Computed values

When hexagonal intermetallic PtPd5 in P-6m2 is calculated with PET-OMat-S (machine-learned potential), the shear modulus (Hill average) is 37.47 GPa, the Young's modulus (Hill average) is 104.9 GPa, the elastic constant C11 is 242.4 GPa, the elastic constant C12 is 162.6 GPa, the elastic constant C13 is 124.2 GPa and the elastic constant C33 is 259.9 GPa.

When rhombohedral Al7P5Sb2 in R3m is calculated with DFT-PBEsol, the shear modulus (Hill average) is 39.19 GPa, the Young's modulus (Hill average) is 99.91 GPa, the elastic constant C11 is 133.2 GPa, the elastic constant C12 is 46.71 GPa, the elastic constant C13 is 39.75 GPa and the elastic constant C33 is 146.4 GPa.

When KTlI2 in R3m is calculated with PET-MAD-S 1.6 (machine-learned potential), the shear modulus (Hill average) is 5.51 GPa, the Young's modulus (Hill average) is 14.48 GPa, the elastic constant C11 is 16.65 GPa, the elastic constant C12 is 8.94 GPa, the elastic constant C13 is 10.77 GPa and the elastic constant C33 is 24.84 GPa.

We ran DFT-PBEsol on RuPdNi2Si8 in P4/mmm and found that its shear modulus (Hill average) is 44.14 GPa, its Young's modulus (Hill average) is 121.6 GPa, its elastic constant C11 is 194.1 GPa, its elastic constant C12 is 144.8 GPa, its elastic constant C13 is 151.2 GPa and its elastic constant C33 is 208.6 GPa.

We ran DFT-PBEsol on tetragonal Ga7P2As2Sb3 in I-4m2 and found that its shear modulus (Hill average) is 37.85 GPa, its Young's modulus (Hill average) is 94.70 GPa, its elastic constant C11 is 120.2 GPa, its elastic constant C12 is 25.22 GPa, its elastic constant C13 is 45.27 GPa and its elastic constant C33 is 98.53 GPa.

We ran SevenNet-0 (machine-learned potential) on triclinic MgCdPbSiPAs3 in P1 and found that its shear modulus (Hill average) is 10.34 GPa, its Young's modulus (Hill average) is 28.85 GPa, its highest zone-centre vibration of the computed cell is 417.9 cm⁻¹, its energy of mixing from Mg2PbSiPAs3 and Cd2PbSiPAs3 in the P1 structure is -1.114 meV/atom, its Poisson's ratio (Hill average) is 0.396 and its longitudinal speed of sound in a polycrystal is 3.525 km/s.

When tetragonal intermetallic YNi2Cu4 in I4/mmm is calculated with SevenNet-l3i5 (machine-learned potential), the shear modulus (Hill average) is 40.05 GPa, the Young's modulus (Hill average) is 108.3 GPa, the elastic constant C11 is 162.5 GPa, the elastic constant C12 is 118.3 GPa, the elastic constant C13 is 78.39 GPa and the elastic constant C33 is 220.2 GPa.

We ran PET-OMat-S (machine-learned potential) on trigonal sodium yttrium scandium sulfide Na2YScS4 in P-3m1 and found that its shear modulus (Hill average) is 24.77 GPa, its Young's modulus (Hill average) is 63.37 GPa, its elastic constant C11 is 103.7 GPa, its elastic constant C12 is 29.11 GPa, its elastic constant C13 is 21.54 GPa and its elastic constant C33 is 82.51 GPa.

When cubic intermetallic LiYPdPb in F-43m is calculated with SevenNet-0 (machine-learned potential), the shear modulus (Hill average) is 16.38 GPa, the Young's modulus (Hill average) is 45.80 GPa, the elastic constant C11 is 83.82 GPa, the elastic constant C12 is 70.33 GPa, the elastic constant C44 is 29.23 GPa and the Poisson's ratio (Hill average) is 0.398.

We ran PET-OMat-S (machine-learned potential) on cubic intermetallic KNaBaSn in F-43m and found that its shear modulus (Hill average) is 8.47 GPa, its Young's modulus (Hill average) is 21.82 GPa, its elastic constant C11 is 27.29 GPa, its elastic constant C12 is 12.09 GPa, its elastic constant C44 is 9.11 GPa and its Poisson's ratio (Hill average) is 0.288.

When orthorhombic intermetallic La2AlPb in Amm2 is calculated with MACE-MPA-0 (machine-learned potential), the shear modulus (Hill average) is 23.59 GPa, the Young's modulus (Hill average) is 60.79 GPa, the Poisson's ratio (Hill average) is 0.289, the longitudinal speed of sound in a polycrystal is 3.433 km/s, the transverse speed of sound in a polycrystal is 1.872 km/s and the elastic Debye temperature is 196.7 K.

We ran SevenNet-0 (machine-learned potential) on monoclinic ordered Ca2SnSe0.5S3.5 in Pm and found that its shear modulus (Hill average) is 21.95 GPa, its Young's modulus (Hill average) is 56.72 GPa, its highest zone-centre vibration of the computed cell is 269.9 cm⁻¹, its energy of mixing from Ca2SnS4 and Ca2SnSe4 in the Pbam structure is -4.082 meV/atom, its Poisson's ratio (Hill average) is 0.292 and its longitudinal speed of sound in a polycrystal is 4.618 km/s.